Computed values

Q: What does optB88-vdW give for Ga$_4$N$_2$PAs (P3m1) (10% unlike-species pairs, P3m1 ordering) (remark: doubtful: it includes the strain energy of another functional's geometry)?
A: The ΔE relative to the P3m1 ordered structure (40% unlike pairs) is -19.31 meV per atom.